Computed values

| formula | space group | case | theory | remark | result |
|---|---|---|---|---|---|
| magnetite (Fe3O4) | Fd-3m | Cl substituting for Fe (4-fold site), 1 in 12 | PBEsol | doubtful: the cell isn't fully relaxed | ΔE_sub 3.24 eV |
| Nb2VAu2(0 0 1) surface | I4/mmm | 15.2 Å thick film | mBEEF | - | work function 4.94 eV |